Calculations on MgZrRu4 in F-43m with BLYP yield a V/N of 17.0 Å^3/atom.
With DFT-HSE06, we obtain for PbCO2Cl in C2/m a calculated minimum vertical band gap of 4.381 eV.
With DFT-r2SCAN, we obtain for Ba2AuAl7 in P-4m2 a V/N of 23.3 Å^3/atom.
With HISS, we obtain for Fe2Co2Al in R-3m a total magnetic moment per atom of 1.89 Bohr magnetons per atom.